Simulation summary

Crystal	Symmetry	Theory	Atomic volume [Å³ per atom]
ordered In₀.₄Al₀.₆P₀.₂Sb₀.₈	R3m	PBE	30.5